{"formula": "0.25 ML O(hcp)/Ru(0001)-(2×2)", "case": "C atom (bonded to 2 H and 2 C; one of 2 alike) of intact adsorbed BuSH, coverage 0.99 per nm²", "xc": "r2SCAN ΔSCF on r2SCAN+rVV10 geometries", "remark": "not checked against measurements; the hole is probably overscreened in this small cell", "core-level C 1s binding-energy shift (relative to C bonded to 2 H and 2 C in gaseous BuSH, the lower in binding energy of 2 such, after adding the adsorbate-free surface's work function) [eV]": -0.69, "initial-state part of the C 1s shift (relative to C bonded to 2 H and 2 C in gaseous BuSH, the lower in binding energy of 2 such, after adding the adsorbate-free surface's work function) [eV]": 0.94, "final-state (screening) part of the C 1s shift (relative to C bonded to 2 H and 2 C in gaseous BuSH, the lower in binding energy of 2 such, after adding the adsorbate-free surface's work function) [eV]": -1.63}
{"formula": "monoclinic HfO2", "case": "Ta dopant on a Hf site neighboring a Mg dopant on a Hf site (TaHf–MgHf), charge -2, spin 1/2, about C1 symmetry, nucleus: O with 1 Ta at 2.02 Å and 2 Hf at 2.06 to 2.11 Å, 2.02 Å from the atom with the most spin", "xc": "DD-PBE0 on HSE06 geometries", "isotropic hyperfine parameter a for ¹⁷O [MHz]": 3.25, "anisotropic ¹⁷O hyperfine coupling constant b (A∥ = a + 2b) [MHz]": -3.21, "oxygen-17 quadrupole coupling constant (QCC) [MHz]": -1.57, "Voronoi atomic spin population ρ [electrons]": 0.036}